1. NiCp2 adsorbed on amorphous Al2O3 with 7.2 OH per nm², coverage 0.90 per nm², intact: r2SCAN+rVV10 (remark: one small patch, and a learned potential made the glass; the surface is metastable, as it has a lower form) sum of the net atomic Bader charges over the adsorbate 0.02 e, ΔE$_{vac}$ on adsorption -0.19 eV, adsorbate spin magnetic moment from Hirshfeld partitioning (absolute value) 1.98 μ_B
2. methylated amorphous SiO$_{2}$ with 2.8 × 10¹⁴ Si-CH$_{3}$/cm² and 1.4 × 10¹⁴ OH/cm² (SiOCH model), reaction O-H* + SiH3(NSi2H6) → O-SiH3* + disilazane, 1.45 nm² of surface per supercell: r2SCAN+rVV10 (remark: not checked against measurements; one patch of a glass that a learned potential made; the slab may have a lower form) final-state energy with products adsorbed, relative to reactants at infinite separation -0.95 eV, reaction energy between isolated reactants and isolated products -0.57 eV, desorption energy of the gaseous by-product 0.38 eV
3. ordered Hf$_{0.5}$Zr$_{0.5}$O$_{2}$ (Pc, no. 7), hafnium monovacancy (V$_\text{Hf}$), polar orthorhombic phase, Hf and Zr in alternate (001) planes, charge -3, spin 1/2, about C1 symmetry, nucleus: Zr with 7 O at 2.00 to 2.31 Å, 2.14 Å from the atom with the most spin: DD-PBE0 on HSE06 geometries (remark: this charge is never the stable one; the isotropic part lacks core polarization) Zr-91 spin-dipolar hyperfine constant A$_{dip}$ (A∥ = A$_{iso}$ + 2A_dip) -0.92 MHz
4. forward reaction of the aqueous equilibrium SiF$_{3}$(N(SiH$_{3}$)$_{2}$) + NH$_{2}$OH ⇌ SiF$_{3}$(ONH$_{2}$) + SiH$_{3}$(NHSiH$_{3}$), 1 M undissociated species in pure water, implicit solvent only: ωB97M-V/C-PCM//B3LYP-D4 (remark: checked against only a few measurements) ΔG of reaction (25 °C) -21.6 kJ mol⁻¹
5. a-HfO$_{2}$ with a surface OH coverage of 6.7 per nm², reaction O-H* + Hf(NMe2)4 → O-Hf(NMe2)3* + HNMe2 (Hf(NMe2)4 = tetrakis(dimethylamido)hafnium), cell footprint 1.19 nm², gas pressure set to 10 Pa: transition-state theory on HSE06-D3(BJ)//r2SCAN+rVV10 (remark: r2SCAN+rVV10 missed its lab check on sticking probabilities; a lower path may exist; includes a rearrangement of the surface; one patch of a glass that a learned potential made; with estimated vibrations) Arrhenius E$_{a}$ of the reaction from the adsorbed state at 250 °C 0.14 eV, log10[k(250 °C)/s⁻¹] for the adsorbed precursor state reacting 10.6
6. gaseous AuBr2, name: gold dibromide: ωB97M-V//ωB97X-D3(BJ) Br 4p component of the MO hosting the attached electron after geometry relaxation of the anion 67 %, Au 5d component of the MO hosting the attached electron after geometry relaxation of the anion 32 %, root-mean-square radius of the excess electron's orbital at the optimized anion geometry 2.4 angstrom
7. one Nb atom on free-standing monolayer h-BN with a four-atom hole (one N and its three neighbours), where it lands: r2SCAN+rVV10 (remark: this method missed its lab check) magnitude of z relative to the sheet midplane 0.00 angstrom
8. MgO (Fm$\bar{3}$m, no. 225), O primary knock-on atom (PKA), 27.1 eV PKA bonded to 6 Mg, 184-atom supercell, 0 K, recoil along [-0.73 -0.14 -1], 37° from the direction to a bonded neighbor, impact parameter 0.6 Å relative to the O atom 2.9 Å ahead, single trajectory: r2SCAN molecular dynamics E$_{kin}$ of the PKA at 2.49 fs 25.73 eV, E$_{kin}$ of the PKA at 3.74 fs 23.80 eV, E$_{kin}$ of the PKA at 5.66 fs 19.26 eV, E$_{kin}$ of the PKA at 8.45 fs 13.10 eV, E$_{kin}$ of the PKA at 12.72 fs 9.28 eV, E$_{kin}$ of the PKA at 19.03 fs 4.51 eV
9. gas-phase dipolar dissociation e⁻ + TeH → Te⁺ + H⁻ + e⁻: r2SCAN-D4//ωB97X-D3(BJ) (remark: not checked against measurements) reaction threshold energy from thermochemistry at 0 K 11.10 eV
10. amorphous In-Ga-Zn oxide (In:Ga:Zn = 3:1:1), In atom (bonded to 6 O; 3.57 Å from the defect) at an O vacancy (charge +2; the missing O was bonded to 3 In and 1 Ga; nearest metals Ga at 2.1 Å, In at 2.5 Å, In at 2.5 Å, In at 2.7 Å and In at 3.3 Å): r2SCAN (remark: not checked against measurements; a learned potential made the glass; without the cell's charged background, about 0.2 eV higher per unit of positive charge; with the core hole its sign may differ) initial-state In 1s core-level shift (CLS) from the mean In binding energy in the defect-free film 0.04 eV, In 1s binding energy shift in the initial-state approximation, relative to the same atom without the defect 0.07 eV
11. aqueous cleavage of the B-N bond of B(OH)2-NHB(NH2)2 (a cluster model of boron nitride) by F⁻, 3 additional explicit water molecules, 1 M etchant, associative mechanism: ωB97M-V/C-PCM//B3LYP-D4 (remark: this method missed its lab check) ΔG(separated reactants → adduct IM3) at 25 °C 67.9 kJ mol⁻¹, free energy of the B–N bond-breaking transition state TS4 relative to the isolated reactants at 25 °C 78.0 kJ mol⁻¹, product-complex free energy at 25 °C, referenced to the free reactants 9.6 kJ mol⁻¹
12. amorphous In-Ga-Zn-O (In:Ga:Zn = 1:1:4), O atom (bonded to 1 In, 1 Ga and 1 Zn at 1.83 to 2.06 Å), quenched sample no. 3, free of defects: HSE06 on r2SCAN geometries (remark: such values missed their lab check; a learned potential made the glass) C_Q (e²qQ/h) of ¹⁷O -4.59 MHz
13. clean Cu(111), reaction HfCp2Cl2 → Hf(C5H5)2Cl* + Cl* (HfCp2Cl2 = dichlorobis(cyclopentadienyl)hafnium) at a full inhibitor layer of acetylacetone (enol) (bound by Hacac → C5H7O2* + ½ H2; 2.7 per nm²), less one molecule per cell,, cell footprint 1.48 nm², gas pressure set to 10 Pa: transition-state theory on r2SCAN+rVV10 (remark: not checked against measurements; a lower path may exist; the inhibitors move aside, over an unknown barrier; with estimated vibrations) Arrhenius E$_{a}$ of the reaction from the adsorbed state at 250 °C 0.54 eV, log₁₀ of the Arrhenius prefactor for the surface reaction starting from the adsorbed state, in s⁻¹, at 250 °C 12.6, log10[k(250 °C)/s⁻¹] for the adsorbed precursor state reacting 7.4, log10 of the reverse rate constant in s⁻¹ at 250 °C 11.4, log10 of the forward rate per site in s⁻¹ at 250 °C, ignoring the reverse reaction 2.7
14. bare NiAl(110), S atom (bonded to 2 H, and to Ni of the surface) of intact adsorbed H2S, coverage 1.08 per nm²: RPBE ΔSCF on r2SCAN+rVV10 geometries (remark: its lab check passed, but had no case like this) Fermi-referenced S 2p3/2 XPS binding energy calibrated to a single measured peak 163.95 eV
15. S_i in bcc Mo at the asymmetric Σ75 GB (3 $\bar{4}$ 0)/(2 $\bar{1}$1 10), 52.2°, number 31 of 93 candidate sites, most stable first, ranked by a machine-learned force field, solute areal density 0.67 nm⁻²: r2SCAN + Landauer transport (remark: this method missed its lab check on pure metals' clean boundaries; the solute changed the boundary's structure) change in specific resistance relative to the clean grain boundary 0.101 fΩ m², Sharvin-corrected specific resistance 1.05 fΩ m², average reflection probability R for electrons incident from the (3 $\bar{4}$ 0) grain 55.5 %, average reflection probability R for electrons incident from the (2 $\bar{1}$1 10) grain 54.8 %, area-normalised Landauer conductance, G/A 0.5277 ×10¹⁵ S/m²
16. gallium zinc oxide (amorphous, 1 Ga per 2 Zn), Zn atom (bonded to 4 O; 2.83 Å from the defect) at interstitial H (charge -1; as H on metal; nearest metals Ga at 1.6 Å, Zn at 1.8 Å, Zn at 2.8 Å, Ga at 2.9 Å and Ga at 2.9 Å): r2SCAN (remark: such values missed their lab check; a learned potential made the glass; usually not the lowest form at this charge) nuclear quadrupole coupling constant C_Q of ⁶⁷Zn 19.5 MHz, η (EFG) 0.55
17. second intermediate in the aqueous oxidation of the Ga-As bond of Ga(OH)2(H2O)-AsH2 (a cluster model of GaAs) by H2O2, 4 further explicit waters, etchant at 1 mol/L, multistep oxidation; at this point: with the bond whole and no new group other than water on the metal after the oxidant has split: B3LYP-D4/C-PCM Ga–As_LG distance (LG: leaving group) 2.530 angstrom
18. interstitial hydrogen in amorphous indium gallium zinc oxide (In:Ga:Zn = 4:1:1), 174-atom model no. 2: r2SCAN (remark: a learned potential made the glass; not checked against measurements; the RPA puts such levels lower in energy) position of the (+1/-1) defect level below the bottom of the conduction band (energetically most favourable site for each charge, hydride centres only at -1) -1.15 eV, trap depth below E$_{C}$ of the (+1/-1) level, with the energetically preferred site taken for each charge -0.91 eV
19. silicon (100)-(2×1) surface with one OH group and one hydrogen atom per dimer and the groups lined up on one side of the row, band of the O-H stretch of OH bonded to Si (2 modes per cell) at the reacting site before the step O-H* + MoO2Cl2 → O-MoO2Cl* + HCl, computational cell 1.2 nm² in area: PBEsol average length of the stretching bonds 0.974 angstrom
20. wurtzite polymorph of ZnO missing 2.08% of its lattice oxygen with the resulting vacancies uncompensated, no external stress, supercell composition Zn$_{48}$O$_{47}$: r2SCAN+rVV10 (remark: not checked against measurements) ε$_{11}$^S (static, ⊥ c) 8.99, ε$_{zz}$ (static, z ∥ c) at constant strain 9.76
21. NZr (Fm$\bar{3}$m, no. 225), randomly distributed C_N substitutional defects, 6% of N sites, equivalent to 2.9 per 100 total lattice sites: PBEsol typical spacing from one carbon atom to the closest other carbon atom 4.86 angstrom, typical nearest-neighbor distance from C to N 3.22 angstrom, typical nearest-neighbor distance from C to Zr 2.27 angstrom, typical spacing from one nitrogen atom to the closest other nitrogen atom 3.21 angstrom, typical nearest-neighbor distance from N to Zr 2.27 angstrom, typical spacing from one zirconium atom to the closest other zirconium atom 3.21 angstrom
22. metal–ferroelectric–metal stack (P4mm KNbO$_{3}$ (001) film, IrAl (001) electrodes with Ir termination, short-circuited), 17 cation layers, KO-terminated, CsCl-type IrAl strained to match the film, abrupt interfaces, single domain, layers numbered from the interface the polarization points away from: r2SCAN+rVV10 (remark: not checked against measurements; the electrode is strained by up to 6.1%) PDOS of cation plane 13 at the Fermi level 0.00013 per eV per cation, PDOS of cation plane 14 at the Fermi level 0.017 per eV per cation, PDOS of cation plane 15 at the Fermi level 0.0023 per eV per cation, PDOS of cation plane 16 at the Fermi level 0.32 per eV per cation, PDOS of cation plane 17 at the Fermi level 0.22 per eV per cation
23. gas-phase dissociative ionization e⁻ + ZnEt2(NMe3) → ZnEt2⁺ + NMe3 + 2 e⁻: PBE0-D3(BJ)//ωB97X-D3(BJ) (remark: not checked against measurements) reaction threshold energy from thermochemistry at 0 K 8.32 eV
24. interstitially incorporated Li in amorphous Nb$_{2}$O$_{5}$, charge state q = +1, electron chemical potential at midgap, average over the cells' most stable sites: r2SCAN+rVV10 on r2SCAN geometries (remark: not checked against measurements; a learned potential made the glass) solution energy with respect to elemental bulk Li -3.77 eV, solution energy (atomic Li reference) -5.39 eV
25. face-centered cubic Ir, diffusion of the Ga$_\text{Ir}$-V$_\text{Ir}$ complex, path: the lowest for long-range travel: PBEsol (remark: this method missed its lab check) lowest eigenvalue of the saddle-point elastic dipole tensor relative to the orientation-averaged ground state (positive for lattice expansion) -1.9 eV, second-largest eigenvalue of the migration dipole tensor P$_{sad}$ − ⟨P$_{gs}$⟩, ground state averaged over its orientations, positive sign for dilation 2.7 eV, ΔP$_{max}$, largest principal elastic dipole of the transition state after subtracting the orientation-averaged ground-state dipole (positive for dilatation of the crystal) 15.4 eV
26. clean W(110) vs. a-Si$_{3}$N$_{4}$, σ(NH$_{2}$) = 4.3 nm⁻², σ(NH) = 4.3 nm⁻², initial uptake of tetraisopropoxohafnium after the inhibitor acetylacetone (enol) (100 Pa; a layer with a one-molecule gap in each cell wherever it stays), P$_{prec}$ = 10 Pa: transition-state theory on optB88-vdW//r2SCAN+rVV10 (no better than guessing on published processes) (remark: r2SCAN+rVV10 missed its lab check on sticking probabilities; first steps on ideal surfaces, not a film's selectivity; one patch of a glass that a learned potential made; the limits are for a further step that takes 1 s or no time; the slab has a lower form; this approach missed its lab check on selectivity; uptake on W(110) is rough) lower limit of log10 r$_{uptake}$(W(110)) − log10 r$_{uptake}$(Si$_{3}$N$_{4}$) at 150 °C 19.3, lower limit of log10 r$_{uptake}$(W(110)) − log10 r$_{uptake}$(Si$_{3}$N$_{4}$) at 250 °C 13.2, lower limit of log10 r$_{uptake}$(W(110)) − log10 r$_{uptake}$(Si$_{3}$N$_{4}$) at 350 °C 9.1, maximum log10 ratio of uptake rates, W(110) over Si$_{3}$N$_{4}$, at 150 °C (upper bound) 24.3, maximum log10 ratio of uptake rates, W(110) over Si$_{3}$N$_{4}$, at 250 °C (upper bound) 21.6, maximum log10 ratio of uptake rates, W(110) over Si$_{3}$N$_{4}$, at 350 °C (upper bound) 19.6
27. clean TiN (100) facet, reaction PhCOOH → C7H5O2* + H* (by O-H scission, with the H going to the surface's N; PhCOOH = benzoic acid), 1.16 nm² of surface per supercell: r2SCAN+rVV10 (remark: not checked against measurements) final-state energy with products adsorbed, relative to reactants at infinite separation -2.22 eV
28. Al$_{3}$Ti (I4/mmm, no. 139), V_Al–V_Ti complex, D0₂₂ phase: RPBE + transition-state theory with r2SCAN vibrations (remark: the same calculation in r2SCAN missed its lab check on diffusion in compounds) log10 of the basal-plane defect diffusion coefficient in cm²/s at 300 °C -13.1
29. the gas-phase reaction PtCl2(tmeda) → PtCl(tmeda) + Cl, tmeda: tetramethylethylenediamine: CCSD(T)//PBE0-D3(BJ) (remark: not checked against measurements) bond-breaking enthalpy at 298 K 391.0 kJ mol⁻¹
30. clean W(110), (cyclopentadienyl)trimethoxohafnium adsorbed on a full inhibitor layer of aniline (bound by aniline → C6H6N* + ½ H2; 2.0 per nm²), less one molecule per cell,, 1.48 nm² of surface per supercell: rev-vdW-DF2//r2SCAN+rVV10 (remark: not checked against measurements) non-dissociative adsorption energy (negative if bound) -2.54 eV
31. OH⁻ formation from PtO(OH)$_{2}$ by gas-phase DEA with loss of neutral PtO(OH): CCSD(T)//ωB97X-D3(BJ) (remark: not checked against measurements; some of this molecule's thresholds have a large triples correction; spin-contaminated) reaction threshold energy from thermochemistry at 0 K 0.49 eV
32. gas-phase reaction Si(NMe2)(OMe)3 → Si(OMe)3 + NMe2: a collision-limit estimate on ωB97M-V//PBE0-D3(BJ) (remark: not checked against measurements) common logarithm of an upper bound on the high-pressure-limit rate constant in s⁻¹ at 200 °C -28.1, common logarithm of an upper bound on the high-pressure-limit rate constant in s⁻¹ at 300 °C -19.8, common logarithm of an upper bound on the high-pressure-limit rate constant in s⁻¹ at 400 °C -13.9